Simulation summary

With r2SCAN+D3(BJ), we obtain for C₈H₁₈N₂Te₄ (space group C2/m) (-1.5% biaxial strain in the (100) plane) an electron effective mass of 1.36 electron masses.
Calculations on Zr3PtS6Se2 (space group P3m1) (-1.5% biaxial strain in the (0001) plane) with HSE06+D3 yield a calculated band gap of 0.97 eV.